First-principles data

Task: estimate the r2SCAN+D4 result for the neutral point defect Vac_Al (next to 8 Al and 4 Cu) in Al7Cu (space group P1) (Al-rich case, periodic cell with 32 atoms) (remark: doubtful: it includes the strain energy of another functional's geometry).
Answer: ΔE_f 0.74 eV

Task: estimate the HSE03 result for PdRbF6 (space group R-3m).
Answer: theoretical band gap E_g 0.00 eV

Task: estimate the TM result for the point defect Cd_Zn (site 2 of 3) in GaZn5Ca6 (space group C2/m) (on 1 of 15 sublattice sites) (remark: doubtful: it includes the strain energy of another functional's geometry).
Answer: ΔE_sub -0.25 eV

Q: What does r2SCAN+D3(BJ) give for Mo2SeS3 (space group Pm)?
A: The theoretical direct band gap is 1.655 eV.

Q: What does PBEsol+U give for a (010) film of YPtAg (about 14 Å thick (on the ordered crystal's own axes))?
A: The work function φ is 2.67 eV.

Task: estimate the r2SCAN result for the neutral point defect Vac_Ge (10-fold site) in Ta10Ge5Si (space group F222) (32-site supercell, all Δμ = 0 relative to the elemental phases).
Answer: ΔE_f 3.80 eV

Q: What does LDA give for the (1 0 0) surface of Cs3H2F (space group I4/mmm) (film thickness 6.5 Å)?
A: The specific surface energy is 0.39 J m⁻².

Q: What does PBEsol give for the (11-20) surface of 1T-PdSe2 (film thickness 9.4 Å)?
A: The density of states within about 0.2 eV of the Fermi energy is 0.298 states/eV per atom.

Q: What does r2SCAN give for Al3VO6 (space group Cm)?
A: The highest spin moment of any atom is 1.862 μB.

Task: estimate the EAM (force field) result for Ag4Pd2Ni2Mg (space group Immm).
Answer: compression modulus 113 GPa

Q: What does PBEsol give for the (0 0 1) surface of In2Te (space group C2/m) (film thickness 6.2 Å)?
A: The ⟨d_NN⟩ is 2.987 Å, the distance between the top and bottom atomic planes of the slab is 3.281 Å and the min. internuclear distance is 2.943 Å.

Q: What does PBEsol give for RhPO5 (space group C2/c)?
A: The density of states within about 0.4 eV of the Fermi energy is 0.540 states/eV per atom and the highest spin moment of any atom is 0.000 μB.

Task: estimate the r2SCAN result for terbium-site indium in Ba2TbSbO6 (space group Fm-3m, no. 225) (1 in 4).
Answer: net μ_spin per cell 18 μB and highest spin moment of any atom 5.857 μB

Task: estimate the r2SCAN result for the point defect Ge_C (site 1 of 2) in Y2C3N6 (space group C2/m) (on 1 of 9 sublattice sites).
Answer: ΔE_sub 3.13 eV

Task: estimate the PBEsol result for the (10-10) surface of GdPdAl (space group P-62m) (12.4 Å film).
Answer: specific surface energy 1.46 J m⁻²

Q: What does PBEsol give for As substituting for Te (next to 4 Hg) in Hg4Zn2Se3Te3 (space group Pm) (1 in 6) (remark: doubtful)?
A: The net μ_spin per cell is 0.410 μB and the highest spin moment of any atom is 0.072 μB.

Task: estimate the r2SCAN result for the (10-11) surface of NiCo (space group R-3m) (film thickness 8.5 Å).
Answer: work function φ 4.67 eV

Q: What does BEEF-vdW give for the point defect Pb_Ti in tetragonal TiSrO3 (on 1 of 8 sublattice sites)?
A: The ΔE_sub is 7.94 eV.

Q: What does HISS give for the (0 0 1) surface of In2PdZr (space group Cmcm) (film thickness 13.9 Å) (remark: doubtful: it includes the strain energy of another functional's geometry)?
A: The specific surface energy is 1.60 J m⁻².

Q: What does PBEsol+D3 give for a (010) thin film of Cd4MgSe5 (~9 Å thick ({110} of the parent cubic lattice))?
A: The E_vac − E_VBM is 5.88 eV.

Q: What does GFN1-xTB (tight binding) give for As substituting for Ti in anti-CdI2-type Ti2O (space group P-3m1) (1 in 18)?
A: The density of states within about 0.4 eV of the Fermi energy is 2.606 states/eV per atom.

Q: What does r2SCAN give for the neutral point defect Vac_Pt (next to 8 Al and 2 Cu) in Al8CuPt2Ru (space group P422) (24-site supercell, all Δμ = 0 relative to the elemental phases)?
A: The ΔE_f is 2.74 eV.

Task: estimate the PBEsol+D3(BJ) result for GaAgP2S6 (space group C2).
Answer: direction-averaged hole mass m_h (harmonic mean) 0.844 m_e

Q: What does HSE06 give for the (100) surface of BaAuAl2Ge (space group I4mm) (13.3 Å film)?
A: The density of states within about 0.2 eV of the Fermi energy is 0.387 states/eV per atom.

Q: What does HSE12s give for CrLiCs2Br6 (space group P-3m1)?
A: The highest spin moment of any atom is 3.097 μB.

Task: estimate the PBEsol result for GaIn6B3P4As6 (space group C2) (remark: doubtful: it relaxed to a cell whose proportions differ from the given one's by over 8%).
Answer: volume per atom 21.6 Å3/atom

Task: estimate the r2SCAN result for Nb3B2 (space group P4/mbm).
Answer: density of states within about 0.4 eV of the Fermi energy 0.288 states/eV per atom

Q: What does r2SCAN give for the point defect F_N (next to 2 Nb and 3 Ta) in NbTaN2 (space group P321) (on 1 of 18 sublattice sites)?
A: The ΔE_sub is 1.93 eV.

Q: What does r2SCAN give for the point defect Cr_Sn in Cu3Au-type SnNi3 (on 1 of 8 sublattice sites) (remark: doubtful)?
A: The spin polarisation in the vicinity of the Fermi level is 17.62 % and the net μ_spin per cell is 1.833 μB.

Q: What does HSE06 give for the point defect Bi_Te in AlCuSTe (space group Cc) (on 1 of 8 sublattice sites)?
A: The theoretical largest eigenvalue gap in the neighborhood of the Fermi level is 1.199 eV, the theoretical gap between the highest occupied and lowest unoccupied levels is 0.838 eV, the net μ_spin per cell is 1 μB and the highest spin moment of any atom is 0.241 μB.

Q: What does r2SCAN+SOC give for the point defect Zr_Ti in AuRuTi2 (space group P4/mmm) (on 1 of 16 sublattice sites)?
A: The density of states within about 0.4 eV of the Fermi energy is 0.843 states/eV per atom.

Task: estimate the PBEsol result for the (10-10) surface of VHf2C3 (space group P-3m1) (film thickness 5.5 Å).
Answer: work function φ 3.46 eV